Task: estimate the DFT (LDA) result for a neutral selenium vacancy (V_Se) in rhombohedral ordered MnS0.5Se0.5 (space group R-3m) (28-atom supercell, referenced to the pure elements) (remark: doubtful: it includes the strain energy of another functional's geometry).
Answer: E_f 3.6 eV

Q: What does RPBE+D3 give for a substitutional aluminum impurity at the zinc site (Al_Zn) (site 2 of 2) in tetragonal Zn3P2S8 (space group P-4n2) (1 in every 6 substituted) (remark: doubtful: it includes the strain energy of another functional's geometry)?
A: The substitution energy E_sub is 0.8 eV.

Q: What does BLYP give for monoclinic Ga2InSc3N6 (space group Cm) (remark: doubtful: it includes the strain energy of another functional's geometry)?
A: The enthalpy of formation is -1.0 eV atom⁻¹.

Q: What does r2SCAN+rVV10 give for a sheet of GeBi2Te4 (space group R-3m) (1 layer)?
A: The E_vac − E_CBM is 4.2 eV.

Q: What does PBEsol+D3(BJ) give for a neutral oxygen vacancy (V_O) in rutile GeO2 (48-atom host supercell, O-rich regime) (remark: doubtful: it includes the strain energy of another functional's geometry)?
A: The E_f is 4.7 eV.

Q: What does PBE+D3 give for tetragonal ordered Ga0.8Al0.2P (space group I-4) (remark: doubtful: it includes the strain energy of another functional's geometry)?
A: The enthalpy of formation is -0.5 eV atom⁻¹.

Q: What does r2SCANh give for a substitutional iron impurity at the hafnium site (Fe_Hf) in orthorhombic ordered Ba0.5Sr0.5HfO3 (space group Cmmm) (doped with 25% iron) (remark: doubtful)?
A: The calculated largest gap near E_F is 1.199 eV.

Task: estimate the Tersoff (force field) result for tetragonal ordered Si0.75Ge0.25 (space group P-4m2).
Answer: bulk elastic modulus 92 GPa

Task: estimate the DFT (r2SCAN) result for the (1 0 0) tetragonal ordered AlP0.4As0.6 surface (space group I-4m2) (thickness t = 5.9 Å).
Answer: E_vac − E_CBM 5.0 eV

Q: What does DFT (LDA) give for the (001) surface of rock-salt SnTe (space group Fm-3m) (19.2 Å film)?
A: The E_surf is 0.3 J m⁻².

Task: estimate the DFT-PBE result for a substitutional nitrogen impurity at the oxygen site (N_O) (next to 2 Zr) in monoclinic ordered PbZr0.5Ti0.5O3 (space group Pm) (1 in every 18 substituted).
Answer: total spin moment m_s of the cell 1 Bohr magnetons

Q: What does r2SCAN+D4 give for a sheet of skippenite (Bi2Se2Te) (space group R-3m) (number of layers: 2)?
A: The E_vac − E_CBM is 4.7 eV.

Q: What does DFT-PBE give for cubic SnV6Sb (space group Pm-3) (remark: doubtful)?
A: The DOS near E_F (about ±0.4 eV) is 0.973 states/eV per atom.

Q: What does DFT-PBE give for the (010) surface of W3GeSi5 (space group Imm2) (14.6 Å film)?
A: The mean nearest-neighbour distance is 2.592 angstrom, the slab thickness between the outermost nuclei is 13.09 angstrom and the separation of the closest pair of atoms is 2.530 angstrom.

Q: What does MACE-MPA-0 (machine-learned potential) give for a neutral silicon vacancy (V_Si) in rhombohedral ordered Sn0.25Si0.25Ge0.5 (space group R3m) (28-atom supercell, referenced to the pure elements)?
A: The E_f is 0.3 eV.

Q: What does DFT (r2SCAN) give for the (1 0 0) θ-CuAl2 surface (space group I4/mcm) (thickness t = 6.0 Å) (remark: doubtful)?
A: The DOS near E_F (about ±0.2 eV) is 0.440 states/eV per atom.

Q: What does DFT-PBE give for AgPt (space group P4/mmm)?
A: The atomic volume is 17 Å³/atom.

Q: What does SevenNet-l3i5 (machine-learned potential) give for a substitutional hydrogen impurity at the oxygen site (H_O) in monoclinic GeSiN2O (space group Cc) (1 in every 6 substituted)?
A: The substitution energy E_sub is 4.3 eV.

Q: What does DFT-PBEsol give for a neutral oxygen vacancy (V_O) (site 2 of 8) in monoclinic ordered Hf0.25Zr0.25Ti0.5O2 (space group Cm) (supercell of 36 atoms)?
A: The calculated largest gap near E_F is 2.612 eV and the calculated occupied-unoccupied gap is 0.078 eV.

Q: What does MACE-MPA-0 (machine-learned potential) give for monoclinic TiGe2O6 (space group C2)?
A: The atomic volume is 16 Å³/atom.

Q: What does RPBE give for NaCuZn2H6 (space group Fm-3m)?
A: The atomic volume is 10 Å³/atom.

Task: estimate the PBE+D3(BJ) result for monoclinic ordered BiSbS1.5Te1.25Se0.25 (space group Pm).
Answer: m_e* 0.19 mₑ

Q: What does hybrid DFT (HSE06) give for a substitutional carbon impurity at the nitrogen site (C_N) (site 3 of 4) in monoclinic InSc5N6 (space group P2/m) (1 in every 12 substituted)?
A: The calculated largest gap near E_F is 0.932 eV and the calculated occupied-unoccupied gap is 0.000 eV.

Task: estimate the DFT-PBE result for the (11-20) rhombohedral Ga2NAs surface (space group R3m) (thickness t = 5.4 Å).
Answer: workfunction 4.3 eV

Task: estimate the DFT-PBEsol result for a (100) film of NbTiO4 (t_film ≈ 10 Å, surface ∥ parent {110}_tet, S replacing the outermost O).
Answer: net spin moment 0.1 μB per atom

Task: estimate the PBE+D3 result for the (11-20) surface of BaSi2 (space group P6/mmm) (4.1 Å film).
Answer: workfunction 3.3 eV

Task: estimate the PBE+D3(BJ) result for a sheet of brucite-type H2CdO2 (number of layers: 2).
Answer: calculated direct gap E_g,dir 2.022 eV

Q: What does HSEsol give for a substitutional aluminum impurity at the germanium site (Al_Ge) (site 2 of 2) in tetragonal Ge5HfN8 (space group I-4) (1 in every 10 substituted)?
A: The calculated largest gap near E_F is 2.907 eV, the calculated occupied-unoccupied gap is 0.000 eV, the total spin moment m_s of the cell is 1 Bohr magnetons and the highest spin moment of any atom is 0.073 Bohr magnetons.

Q: What does DFT-PBE give for a substitutional iron impurity at the vanadium site (Fe_V) in rhombohedral VTa2B6 (space group R-3m) (1 in every 4 substituted)?
A: The substitution energy E_sub is 1.9 eV.

Q: What does DFT-PBE give for orthorhombic GeSe2 (space group Fdd2)?
A: The calculated band gap E_g is 1.6 eV.
In the lab, GeSe2 (amorphous) shows an optical gap of 2.24 eV (298 K, approximate).

Q: What does DFT (LDA) give for orthorhombic PtZrSi2 (space group Pmn2_1) (remark: doubtful: it includes the strain energy of another functional's geometry)?
A: The enthalpy of formation is -0.8 eV atom⁻¹.

Task: estimate the DFT (r2SCAN) result for orthorhombic ordered Hf0.5Ti0.5GeO4 (space group Immm).
Answer: atomic volume 10 Å³/atom